Calculated properties

Ba2 O6 Pt1 Zr1 (space group No. 225); DFT (LDA); volume 13.2 Å^3/atom